Calculated properties

[r2SCAN+rVV10] individual S atom on the (111) surface of Pd (remark: this method missed its lab check on barriers; the slab's magnetism may be an artefact): surface migration energy by the hopping mechanism, easiest direction = 0.379 eV
[r2SCAN+rVV10] lone O adatom on the bare (010) face of NiSi (space group No. 62 in the Pnma setting, b shortest) (remark: this method missed its lab check on barriers; a lower route may have been missed; probably depends on the cell's size; the thin slab distorts; the surface is metastable, as it has a lower form): surface migration energy by the hopping mechanism, easiest direction = 1.226 eV
[RPBE] individual Bi atom on the (100) surface of Al (remark: the same calculation in r2SCAN+rVV10 missed its lab check on barriers): surface migration energy by the hopping mechanism, easiest direction = 0.568 eV
[r2SCAN+rVV10] individual Mn atom on the (100) surface of Pt (remark: this method missed its lab check on barriers): surface migration energy by the hopping mechanism, easiest direction = 0.901 eV, activation barrier for atomic exchange between the adatom and the surface layer = 0.762 eV